DFT results

Crystal  System  Method  Remark  Impurity segregation energy from substitutional solution in bulk copper, energetically most favourable site (negative if bound) [eV]
germanium at the Σ5 (310)[001] symmetric tilt grain boundary in fcc copper  1 solute atom per 0.81 nm²  r2SCAN  this method missed its lab check  -0.39
S at the Cu(111)/C-terminated 3C-SiC(-1-1-1) coincidence interface  area per solute 0.72 nm², supercell with 13:9 surface cells, rotation angle 13.9°, in-plane strains in SiC of -1.4% and -1.4%  PBEsol  not checked against measurements; an idealized interface, with no sites tried inside the SiC  -0.97